formula	symmetry	case	functional	E$_{vac}$ − E$_{VBM}$ [eV]
CsKCu2TeS	Pmmn	(001) surface	DFT (r2SCAN)	3.7